Crystal	Space group	Case	Functional	Electronic density of states near the Fermi level (within about 0.2 eV) [states/eV per atom]
Ru₂CuO₆ (ruthenium copper oxide)	P4₂/mnm	(100) facet, 6.7 Å thick layer	PBEsol	0.687
Ca-Mg-Au compound CaMg₄Au₂	P4₂/mnm	(001) facet, 8.9 Å thick layer	r2SCAN+SOC	0.305